Calculated properties

According to MACE-MPA-0 (machine-learned potential), the (001) surface of PuSb (Fm-3m) (15.4 Å film) has a surface energy per unit area of 0.61 J/m^2.